DFT results

r2SCAN with half a core hole gives an O atom (neighbours Zn at 2.06 Å (which has 4 O), In at 2.07 Å (4 O), In at 2.09 Å (5 O)) in InGaZnO4 (amorphous, low density, 4.75 g/cm³) (pristine structure from quench run 4, 1 eV line broadening, absolute energy scale set by the measured peak of ZnO) (remark: such values missed their lab check; a learned potential made the glass) an oxygen K-edge XAS onset (0.25 Mb cross-section threshold) of 530.45 eV, an E_centroid (O K-edge XAS, 528–548 eV) of 538.46 eV, an oxygen K-edge absorption peak energy (1st of 4 peaks) of 533.2 eV, an energy of the 2nd of 4 maxima in the oxygen K-edge X-ray absorption spectrum of 538.9 eV, an oxygen K-edge NEXAFS peak position (3rd peak out of 4) of 541.5 eV and a photon energy of the 4th of 4 absorption maxima at the oxygen K edge of 544.6 eV.